crystal; system; method; remark; WF after adsorption [eV]
clean, distorted cubic TaN(100) surface; intact adsorbed BuSH, coverage 0.65 per nm²; r2SCAN on r2SCAN+rVV10 geometries; "the thin slab distorts; the surface is metastable, as it has a lower form"; 2.73
clean TiN(100) slab; intact adsorbed SiBr4, coverage 0.86 per nm²; r2SCAN on r2SCAN+rVV10 geometries; "partly dissociated, with a bond stretched by over 18%; at best metastable, as a reacted form is lower"; 4.62
clean Al(111); reacted ClF3 (split into Cl (on Al) and 3 × F (on Al)), coverage 0.91 per nm²; r2SCAN on r2SCAN+rVV10 geometries; other products may be lower; 4.85
clean Ir(111); intact adsorbed WCl5, coverage 0.98 per nm²; r2SCAN on r2SCAN+rVV10 geometries; -; 5.82
bare NiSi(010), in the setting Pnma, whose b is the shortest axis; reacted TiBr4 (split into Br3Ti (on Ni and Si) and Br (on Si)), coverage 0.89 per nm²; r2SCAN on r2SCAN+rVV10 geometries; "the thin slab distorts; the surface is metastable, as it has a lower form; other products may be lower"; 4.86
clean Ta(110); adsorbed product of the step Et* → CH2=CH2* + H* (earlier: Et is adsorbed alone), coverage 0.81 per nm²; r2SCAN on r2SCAN+rVV10 geometries; the product may have lower forms; 4.46
p(2×1)-O/W(110) (0.5 ML, threefold hollow); reacted EtSH (split into C2H5S (on W) and H (on W)), coverage 0.88 per nm²; r2SCAN on r2SCAN+rVV10 geometries; other products may be lower; 4.34
bare C54-TiSi2(001); intact adsorbed TiF4, coverage 0.64 per nm²; r2SCAN on r2SCAN+rVV10 geometries; "the thin slab distorts; the surface is metastable, as it has a lower form"; 4.53